crystal	space group	system	theory	remark	result
H-passivated Ge(111)	-	reaction GeH3(g) + H* → GeH4(g) (abstraction by a radical) at a surface Ge atom, A = 1.25 nm² per surface cell	r2SCAN+rVV10	this method missed its lab check on barriers	activation barrier (from the adsorbed state) 0.18 eV; transition-state energy (relative to the separated reactants) 0.02 eV; reverse barrier (from the adsorbed products) 0.74 eV; overall barrier (largest rise from any state to a later one, desorption included) 0.18 eV
LuPb3	Pm-3m, cubic	structure optimized with r2SCAN	r2SCAN + Boltzmann transport with a constant mean free path	this method missed its lab check	apparent carrier density from the size of the mean Hall coefficient at 295 K 2.55 ×10²² cm⁻³; Hall mobility at 295 K per nm of mean free path 2.46 cm²/(V s)
TiN(100)-supported Ag_2 cluster (bare support)	-	unreacted with the surface	DFT (PBEsol)	the same calculation in r2SCAN+rVV10 missed its lab check	energy of the heaped or upright form less the flat-lying form 0.17 eV
beta-silicon nitride	P6_3/m, hexagonal	P on the Si site (PSi), charge 0, spin 1/2, about C1 symmetry, nucleus: Si with 4 N at 1.73 to 1.79 Å, 2.59 Å from the atom with the most spin	DD-PBE0 on HSE06 geometries	this charge is never the stable one	net spin on the atom (in its Voronoi cell) 0.112 electrons
ferroelectric orthorhombic (Pca2_1) HfO2 with 3.12% uncompensated oxygen vacancies (per O site)	-	film orientation: (001), biaxial strain: 0%, cell: Hf32O62, single domain, long axis: 1, polarization direction (fluorite reference): 3	DFT (PBEsol)	not checked against measurements	elastic constant C44 90 GPa; elastic constant C55 92 GPa; elastic constant C66 133 GPa
low-cristobalite SiO2(101) (NH2 coverage: 4.9 nm⁻²)	-	band of the symmetric C-H stretch of CH3 bonded to N (2 modes per cell) at the reacting site after the step N-H* + Hf(NEtMe)4 → N-Hf(NEtMe)3* + HNEtMe, in-plane cell area of 1.6 nm²	DFT (PBEsol)	such values missed their lab check in r2SCAN+rVV10; one of several forms of this termination; the product may have lower forms	harmonic wavenumber (intensity-weighted mean) 2856 cm-1
gaseous Al(NCO)3	-	name: tris(isocyanato)aluminium	binary-encounter-Bethe (BEB) theory on Hartree-Fock orbitals with an ωB97M-V threshold	not checked against measurements	electron-impact ionization rate coefficient (Maxwellian electrons, kT = 2 eV) 1.2e-16 m³/s; electron-impact ionization rate coefficient (Maxwellian electrons, kT = 3 eV) 1.3e-15 m³/s; electron-impact ionization rate coefficient (Maxwellian electrons, kT = 5 eV) 1.1e-14 m³/s; electron-impact ionization rate coefficient (Maxwellian electrons, kT = 10 eV) 7.1e-14 m³/s
cleavage of the Y-O bond in Y(OH)2(H2O)-OSi(OH)3 (a model cluster for Y silicate) by aqueous HF	-	microsolvated by 3 extra waters, 1 mol/L etchant, metal binds the entering ligand first	PBE0-D3(BJ)/SMD//B3LYP-D4	this method missed its lab check; includes the metal's uptake of water; the metal may hold too few waters; forms with a further bridge, which can be much lower, were left out	Gibbs energy of the product complex relative to the separated reactants (25 °C) -74.9 kJ/mol
amorphous phase of Ga2O3	-	reaction Ga-O + H2O → Ga-OH + H-O of one molecule with one Ga-O bond, representative scissile bond of 1.84 Å, attacked Ga center 5-fold coordinated by O, departing O 3-fold by Ga, angled 99° and 129° from that bond	transition-state theory on r2SCAN+rVV10	not checked against measurements; a learned potential made the glass; other bonds change too; the search is unsure in glasses with a metal; the attacked bond doesn't fully break; no tunnelling or back reaction	log10 of the rate per bond in s⁻¹ (in equilibrium with the gas at 1 bar, 400 °C) -2.5; log10 of the rate per bond in s⁻¹ (in equilibrium with the gas at 1 bar, 900 °C) 0.8
free-standing wurtzite (P6_3mc) GaN(11-20) slab with 10 cation layers	-	lateral cell dimensions optimized, as-cut areas used, no adsorbates	r2SCAN+rVV10	not checked against measurements	lower principal in-plane strain from the bulk's lattice (positive if tensile) 0.27 %; higher principal in-plane strain from the bulk's lattice (positive if tensile) 0.34 %; energy gained by relaxing the in-plane lattice 0.0 meV per cation
Rh interstitial in a-Zr41Si11N48	-	largest interstitial voids as initial sites, relaxed, arithmetic mean over sites	r2SCAN meta-GGA	a learned potential made the glass	Bader charge of Rh (at rest) -0.78 e; Bader volume of Rh (at rest) 21.5 Å³; magnetic moment of Rh (at rest) 0.0 μB; distance from Rh to its nearest atom (at rest) 2.18 Å
electron-impact cracking of SeHBr gas to SeBr⁺ + H + 2e⁻	-	-	ωB97M-V//ωB97X-D3(BJ)	not checked against measurements	thermochemical threshold energy at 0 K 12.08 eV